{"formula": "alpha-quartz silicon(IV) oxide", "sg": "#154", "case": "As–H defect pair (As_Si–H_i), charge +1, spin 1/2, about C1 symmetry, nucleus: As with 4 O at 1.71 to 2.20 Å, part of the defect and with the most spin", "xc": "HSE06", "remark": "this charge is never the stable one", "⁷⁵As nuclear quadrupole coupling constant [MHz]": -76.8, "asymmetry parameter of the electric-field-gradient (EFG) tensor": 0.57, "spin density integrated over the atom's Voronoi cell [electrons]": 0.401, "s-orbital spin population in the atom's PAW sphere [electrons]": 0.170, "p contribution to the site's PAW-sphere spin magnetisation [electrons]": 0.126, "d-orbital spin population in the atom's PAW sphere [electrons]": 0.006}
{"formula": "a C dangling bond (backed by three Si) near the interface of SiO2 on 4H-SiC(11-20)", "case": "0.8 Å into the 4H-SiC from interface 1, total charge 0, reaction: C• + H2 → C-H + H", "xc": "r2SCAN", "remark": "one path at one site in one model; the same calculation in HSE06 missed its lab check", "energy change from the isolated neutral dangling bond and gaseous H2 to the initial state [eV]": 0.21, "E_TS relative to neutral DB + H2(g) [eV]": 0.56, "final-state energy relative to the isolated neutral dangling bond and gas-phase H2 [eV]": 0.20, "ΔE_rxn (separated reactants → separated products) [eV]": 0.26}
{"formula": "pristine (-111) facet of monoclinic-phase HfO2", "case": "ordered monolayer of the carboxylic acid C7H6O2 (R-COOH → RCOO* + H*, R = phenyl, H* on a surface anion), 4.58 molecules per nm², 2 per cell", "xc": "rev-vdW-DF2", "average number of bonds to the surface [per molecule]": 1.5, "mean molecule–substrate oxygen–hafnium bond distance [Å]": 2.19}
{"formula": "the aqueous cleavage of the Si-O bond of Si(CH=CH2)(OH)2-OSiH3 (a cluster model of a low-k film or a silane's monolayer) by water (helped by H3PO4)", "case": "3 further explicit waters, etchant at 1 mol/L, an alternative to the lowest path found, direct path with no adduct", "xc": "LC-ωPBE-D3(BJ)/SMD//B3LYP-D4", "remark": "this method missed its lab check", "free energy of activation ΔG_act (25 °C, max. rise from reactants or any prior minimum) [kJ mol⁻¹]": 91.2}
{"formula": "a-InGaZnO4 obtained at a quenching rate of 3 K ps⁻¹", "case": "O atom (bonded to 1 Ga and 3 Zn; 3.48 Å from the defect) at an O vacancy holding one H (charge +1; as H on metal; the missing O was bonded to 3 In and 1 Zn; nearest metals Zn at 2.0 Å, In at 2.0 Å, In at 2.7 Å, In at 3.1 Å and Ga at 3.3 Å)", "xc": "HSE06 on r2SCAN geometries", "remark": "such values missed their lab check; a learned potential made the glass", "¹⁷O quadrupole coupling constant (C_Q) [MHz]": 3.34}
{"formula": "oxygen vacancy (V_O) in the vicinity of the SiO2/Si(110) interface", "case": "0.6 Å into the amorphous SiO2 from interface 2, at a site bonded to 2 Si", "xc": "TASK", "remark": "one site in one model; one charge is only metastable; not converged with the cell's size; the same calculation in HSE06 missed its lab check", "(+2/+1) charge transition level above the Si VBM [eV]": -0.32, "(+2/0) charge transition level above the Si VBM [eV]": -1.56}
{"formula": "Mo(110) with a (2×1) overlayer of 0.5 ML O in threefold hollow sites", "case": "reaction aniline → NHPh* + H* (by N-H scission, on the surface's metal atoms), 1.12 nm² cell", "xc": "optB88-vdW//r2SCAN+rVV10", "remark": "r2SCAN+rVV10 missed its lab check on barriers", "activation barrier from the adsorbed state [eV]": 1.20, "E_TS relative to the separated reactants [eV]": -0.15}
{"formula": "orthorhombic Pca2₁ ZrO2 with Ge on 12.5% of cation sites, the dopants ordered in consecutive neighbouring cation planes perpendicular to the polar phase's a axis", "case": "stress-free, Zr28Ge4O64 cell, single domain, axis 1 the long one and 3 along the polarization as counted from fluorite", "xc": "LDA", "remark": "not checked against measurements", "piezoelectric charge constant d33 [pm/V]": -3.6, "piezoelectric charge constant d31 [pm/V]": -0.1, "piezoelectric charge constant d32 [pm/V]": -3.6, "piezoelectric charge constant d15 [pm/V]": -1.8, "piezoelectric charge constant d24 [pm/V]": 10.2, "effective d33,f of a film clamped by its substrate, along c [pm/V]": -4.90}
{"formula": "[HfCl2(OH)2(H2O)2] species in an aqueous medium", "case": "distorted octahedral, singlet", "xc": "ωB97M-V/SMD//B3LYP-D4 with no outer waters", "IAO partial charge of Hf [e]": 1.50, "mean IAO ligand charge ⟨q(Cl)⟩ [e]": -0.53, "mean IAO charge of the aqua ligands [e]": 0.18, "mean IAO fragment charge per hydroxido ligand [e]": -0.41, "most positive H atomic charge (IAO) [e]": 0.442}
{"formula": "cyclopentadiene adsorbed on Ru(10-15)", "xc": "rev-vdW-DF2", "zero-point energy change on adsorption (ΔZPE) [eV]": 0.02, "Bader charge on the adsorbate (net) [e]": -0.26, "adsorption-induced work function shift Δφ for a surface area of 1.35 nm² per adsorbate [eV]": -0.41, "top harmonic vibrational frequency of the adsorbed species [1/cm]": 3095}
{"formula": "A-type lanthanum sesquioxide", "case": "N at the O position (N_O), in its lowest form at each charge", "xc": "r2SCAN", "remark": "the supercell may bias an open shell's anisotropy; not checked against measurements", "lowest principal elastic dipole moment at charge 0 (positive sign: defect expands the lattice) [eV]": 2.2, "P_2 (q = 0), elastic dipole tensor eigenvalue with P_1 ≤ P_2 ≤ P_3 (positive for expansion) [eV]": 2.8, "largest principal value of the elastic dipole tensor in charge state 0 (positive for lattice expansion) [eV]": 2.8}
{"formula": "single Zn impurity atom in a bond-switched amorphous SiO2 network at ordinary density", "case": "Fermi level at mid-gap", "xc": "PBEsol on r2SCAN geometries", "remark": "not checked against measurements; the glass is a bond-switching model; no lower charge was tried", "minimum-energy charge state q [e]": 0.00}
{"formula": "Sb substituting for Si at the (211) twin boundary in C11b WSi2", "case": "one solute atom per 0.85 nm²", "xc": "r2SCAN", "remark": "not checked against measurements", "ΔW_sep per solute atom (Rice-Wang), as-cleaved solute site, negative for embrittlement [eV]": -1.41, "areal change in separation energy caused by the solute, with no solute rearrangement to other sites on the fracture surface [J/m²]": -0.26, "segregation energy at the free surface without solute redistribution after cleavage, zero at a substitutional site in bulk WSi2 (negative = segregates) [eV]": -2.65}
{"formula": "Cu", "sg": "Fm-3m", "case": "O migration by the interstitial mechanism, at the highest saddle for diffusion in three dimensions, O next to 4 Cu", "xc": "r2SCAN", "remark": "rough, from a coarse k-mesh", "relaxation volume ΔV_rel [Å^3]": 13.5}
{"formula": "perovskite-phase LaLuO3", "case": "(001) film at -2% biaxial strain, space group P21/m", "xc": "LDA", "remark": "not checked against measurements", "strain energy E_strain relative to the zero-stress cell [meV per formula unit]": 51.0, "average in-plane stress (tensile positive) [GPa]": -6.0}
{"formula": "reaction Rh(acac)3(g) + AlI3(g) + 12 H2(g) → RhAl(s) + 15/2 C2H4(g) + 6 H2O(g) + 3 HI(g)", "case": "acac: acetylacetonate", "xc": "r2SCAN+rVV10//rev-vdW-DF2", "remark": "this method missed its lab check, putting depositions too far uphill", "ΔE_elec of reaction [eV]": 1.51, "Δ_rG at 200 °C, p_i = 1 bar for every gas [eV]": -0.70, "Δ_rG at 300 °C, p_i = 1 bar for every gas [eV]": -1.40, "Δ_rG at 400 °C, p_i = 1 bar for every gas [eV]": -2.05}
{"formula": "aqueous [Co(C4H4O5)(H2O)3]", "case": "octahedral, quartet, ligand bound by 1 alcohol OH and 2 carboxyl O, protonated at coordinated alcohol O; ligand, in any protonation state: L-malate", "xc": "B3LYP-D4/C-PCM with no outer waters", "d(O–H) of the most positively charged hydrogen [Å]": 0.971, "vibrational ZPE [kJ mol⁻¹]": 422.2, "CN of Co": 6}
{"formula": "Rh(CO)⁻ + Cl dissociation channel of electron attachment to an isolated RhCl(CO) molecule", "xc": "B2GP-PLYP-D3(BJ)//ωB97X-D3(BJ)", "remark": "not checked against measurements; a ground state's spin is unsure", "0 K thermochemical threshold energy [eV]": 1.57}
{"formula": "substitutional tin on an titanium site in a-Ti42Si8N50", "case": "mean over sites", "xc": "r2SCAN", "remark": "a learned potential made the glass", "Bader charge of Sn [e]": 1.29, "Bader volume of Sn [Å^3]": 16.2, "atomic magnetic moment of Sn [μB]": 0.0, "distance from Sn to its nearest neighbor [Å]": 2.09}
{"formula": "layered hexagonal (held flat) GaN with Ca on 16.7% of the cation sites and Si on 16.7% of the cation sites", "case": "stress-free, one quasi-random Ga32Ca8Si8N48 cell", "xc": "r2SCAN+rVV10", "remark": "not checked against measurements", "a-axis length [Å]": 3.388, "c-axis lattice constant [Å]": 4.676}
{"formula": "the gas-phase ligand exchange Sc(MeCp)3 + AlH3 → ScH(MeCp)2 + AlH2(MeCp)", "xc": "PW6B95-D3(BJ)//ωB97X-D3(BJ)", "remark": "not checked against measurements", "enthalpy change of the reaction at 298 K [kJ mol⁻¹]": 30.2}
{"formula": "cubic ordered Mg0.5Cd0.5Ag", "sg": "#225", "case": "r2SCAN structure", "xc": "LAK", "ρ₀λ product (constant mean free path approximation) [×10⁻¹⁶ Ω m²]": 9.33}
{"formula": "amorphous mixed oxide of indium, gallium and zinc in the atomic proportions 3:1:1", "case": "Zn atom (neighbours O at 1.98, 1.98 and 2.00 Å; H at 1.82 Å; nearest metal In at 3.11 Å; 1.82 Å from the defect) at an O vacancy holding two H (charge +1; as two H on metals; the missing O was bonded to 1 In and 3 Zn; nearest metals Zn at 2.0 Å, Zn at 2.1 Å, In at 2.2 Å, Zn at 2.8 Å and Zn at 3.3 Å)", "xc": "r2SCAN", "remark": "a learned potential made the glass; the structure isn't a minimum in HSE06; this form is never the stable one in HSE06", "s-orbital spin population in the atom's PAW sphere [electrons]": -0.004, "p spin population ρ_p inside the atom's PAW sphere [electrons]": 0.015, "d-orbital spin population in the atom's PAW sphere [electrons]": 0.032}
{"formula": "the gas-phase dissociative electron attachment e⁻ + WO2I2 → WOI2⁻ + O", "xc": "ωB97M-V//ωB97X-D3(BJ)", "remark": "not checked against measurements", "0 K thermochemical threshold energy [eV]": 4.57}